DFT results

BeMg3O4 (I-42m) by DFT-PBEsol (remark: without LO-TO splitting) → top optical phonon 639 cm⁻¹
ordered Cd0.4Hg0.4Zn0.2S (R3m), (0001)-plane biaxial strain: -1.5% by DFT-PBEsol (remark: without LO-TO splitting) → top optical phonon 327 cm⁻¹
antifluorite Mg2Ge (Fm-3m) by DFT (r2SCAN) (remark: without LO-TO splitting) → top optical phonon 264 cm⁻¹
cubic magnesium peroxide by AM05 (remark: without LO-TO splitting) → top optical phonon 914 cm⁻¹
Mg4Au4Cd3Ga (P-43m) by DFT (r2SCAN) (remark: without LO-TO splitting) → top optical phonon 224 cm⁻¹
ReIr5 (Cmmm), +3% biaxial strain in (001), no Poisson relaxation by DFT (r2SCAN) (remark: without LO-TO splitting) → top optical phonon 181 cm⁻¹
ordered MgPbS1.5Se0.5 (R3m) by DFT (r2SCAN) (remark: without LO-TO splitting) → top optical phonon 339 cm⁻¹
thortveitite-type scandium pyrogermanate, (100)-plane biaxial strain: -0.75% by hybrid DFT (HSE06) (remark: without LO-TO splitting) → top optical phonon 1044 cm⁻¹
Ti2AgCuGa2 (P-6m2), at 12 GPa by DFT-PBEsol (remark: without LO-TO splitting) → top optical phonon 311 cm⁻¹
PdAl2Se4 (I-42m) by DFT-PBEsol (remark: without LO-TO splitting) → top optical phonon 396 cm⁻¹
NbSe2Cl2 (C2/m) by HSE06+D3 (remark: without LO-TO splitting) → top optical phonon 366 cm⁻¹
SrFeRhP2 (I-4m2) by DFT (r2SCAN) (remark: without LO-TO splitting) → top optical phonon 398 cm⁻¹
Cd2ZnS3 (P3m1) by DFT (r2SCAN) (remark: without LO-TO splitting) → top optical phonon 327 cm⁻¹
bismuth sulfide (R-3c), under uniaxial strain of +0.8% in the [0001] direction by hybrid DFT (HSE06) (remark: without LO-TO splitting) → top optical phonon 296 cm⁻¹
Cu2CdSnSeTe3 (Cm), +1.5% uniaxial strain along [010] by DFT (r2SCAN) (remark: without LO-TO splitting) → top optical phonon 203 cm⁻¹
ordered Sn0.375Ge0.625 (P-4m2), (110)-plane biaxial strain: +1.5% by GFN1-xTB (tight binding) (remark: without LO-TO splitting) → top optical phonon 229 cm⁻¹
Lu3HfPd4 (Cm), -0.8% uniaxial strain along [001] by DFT (r2SCAN) (remark: without LO-TO splitting) → top optical phonon 163 cm⁻¹
Pb4Bi2O (I4/mmm), with the lattice vectors of Ca4Bi2O by DFT-PBEsol (remark: without LO-TO splitting) → top optical phonon 245 cm⁻¹
C3IN (P2_1/m), at 1.5 GPa by r2SCAN+D3(BJ) (remark: without LO-TO splitting) → top optical phonon 2293 cm⁻¹
TaW2Ti (Imm2) by DFT (r2SCAN) (remark: without LO-TO splitting) → top optical phonon 266 cm⁻¹
Ag2GeS3 (Cc), +0.5% biaxial strain in the (010) plane by PET-OMAD-S (machine-learned potential) (remark: without LO-TO splitting) → top optical phonon 398 cm⁻¹
K4InI3Br2 (C2/m), +2% uniaxial strain along [010] by DFT (r2SCAN) (remark: without LO-TO splitting) → top optical phonon 125 cm⁻¹
ordered Ga0.5Al0.5Te0.125Se0.875 (P3m1), under uniaxial strain of -1% in the [11-20] direction by rVV10 (remark: without LO-TO splitting) → top optical phonon 436 cm⁻¹
Zn5S2SeTe2 (R3m), +1.5% uniaxial strain along [1-100] by MACE-MPA-0+D3(BJ) (machine-learned potential) (remark: without LO-TO splitting) → top optical phonon 311 cm⁻¹